{"compound": "Ta2AlC MAX phase", "space_group": "P63/mmc", "system": "Mn substituting for Ta, 1 in 16", "method": "PBEsol+DMFT", "largest long-lived d-shell local moment in the paramagnetic state [Bohr magnetons]": 2.427, "largest instantaneous d-shell magnetic moment [Bohr magnetons]": 2.943}
{"compound": "Co", "space_group": "Fm-3m", "system": "Be on a lattice site, sublattice concentration 1/27", "method": "PBEsol+DMFT", "largest long-lived d-shell local moment in the paramagnetic state [Bohr magnetons]": 0.644, "largest instantaneous d-shell magnetic moment [Bohr magnetons]": 1.576}
{"compound": "La4 Mn1 O1 Se6", "space_group": "P63mc", "system": "Sb substituting for Se (5-fold site), sublattice concentration 1/12", "method": "PBEsol+DMFT", "largest long-lived d-shell local moment in the paramagnetic state [Bohr magnetons]": 4.724, "largest instantaneous d-shell magnetic moment [Bohr magnetons]": 4.755}
{"compound": "delafossite CuAlO2", "space_group": "R-3m", "system": "Pd substituting for Al, 1 in 13", "method": "PBEsol+DMFT", "largest long-lived d-shell local moment in the paramagnetic state [Bohr magnetons]": 1.273, "largest instantaneous d-shell magnetic moment [Bohr magnetons]": 1.459}
{"compound": "infinite-layer SrCuO2", "method": "PBEsol+DMFT", "largest long-lived d-shell local moment in the paramagnetic state [Bohr magnetons]": 0.165, "largest instantaneous d-shell magnetic moment [Bohr magnetons]": 0.749}
{"compound": "Fe5 Ga1", "space_group": "C2/m", "system": "In substituting for Ga, sublattice concentration 1/4", "method": "PBEsol+DMFT", "largest long-lived d-shell local moment in the paramagnetic state [Bohr magnetons]": 2.260, "largest instantaneous d-shell magnetic moment [Bohr magnetons]": 2.585}
{"compound": "Cr1 Ga6 La2", "space_group": "Fm-3m", "method": "PBEsol+DMFT", "remark": "not the ground state", "largest long-lived d-shell local moment in the paramagnetic state [Bohr magnetons]": 3.255, "largest instantaneous d-shell magnetic moment [Bohr magnetons]": 3.545}
{"compound": "ilmenite LiNbO3", "method": "PBEsol+DMFT", "largest long-lived d-shell local moment in the paramagnetic state [Bohr magnetons]": 0.037, "largest instantaneous d-shell magnetic moment [Bohr magnetons]": 1.366}
{"compound": "Ge1 Ni1 V1", "space_group": "Pnma", "system": "(010) facet, d_slab = 5.4 Å", "method": "PBEsol+DMFT", "largest long-lived d-shell local moment in the paramagnetic state [Bohr magnetons]": 2.598, "largest instantaneous d-shell magnetic moment [Bohr magnetons]": 3.016}
{"compound": "L12 Fe3Pt", "space_group": "Pm-3m", "method": "PBEsol+DMFT", "largest long-lived d-shell local moment in the paramagnetic state [Bohr magnetons]": 1.920, "largest instantaneous d-shell magnetic moment [Bohr magnetons]": 2.466}
{"compound": "Rh1 Ta1", "space_group": "P4/nmm", "method": "PBEsol+DMFT", "largest long-lived d-shell local moment in the paramagnetic state [Bohr magnetons]": 0.067, "largest instantaneous d-shell magnetic moment [Bohr magnetons]": 1.244, "effective mass enhancement": 1.070}
{"compound": "Al2 Co1 Ru2", "space_group": "I4/mmm", "method": "PBEsol+DMFT", "largest long-lived d-shell local moment in the paramagnetic state [Bohr magnetons]": 1.575, "largest instantaneous d-shell magnetic moment [Bohr magnetons]": 1.923, "effective mass enhancement": 2.934}
{"compound": "MnCu3Te4", "space_group": "P-43m", "system": "neutral Mn-on-Te antisite, 32-atom cell", "method": "PBEsol+DMFT", "largest long-lived d-shell local moment in the paramagnetic state [Bohr magnetons]": 4.103, "largest instantaneous d-shell magnetic moment [Bohr magnetons]": 4.157}
{"compound": "Co2FeSi", "space_group": "Fm-3m", "system": "W substituting for Fe, 1 in 8", "method": "PBEsol+DMFT", "largest long-lived d-shell local moment in the paramagnetic state [Bohr magnetons]": 2.515, "largest instantaneous d-shell magnetic moment [Bohr magnetons]": 2.718}
{"compound": "Mo1 S8 Ta1 V2", "space_group": "Pmm2", "method": "PBEsol+DMFT", "largest long-lived d-shell local moment in the paramagnetic state [Bohr magnetons]": 0.530, "largest instantaneous d-shell magnetic moment [Bohr magnetons]": 1.834}
{"compound": "Cd1 Ni4 Y1", "space_group": "F-43m", "method": "PBEsol+DMFT", "largest long-lived d-shell local moment in the paramagnetic state [Bohr magnetons]": 0.120, "largest instantaneous d-shell magnetic moment [Bohr magnetons]": 0.998, "effective mass enhancement": 1.635}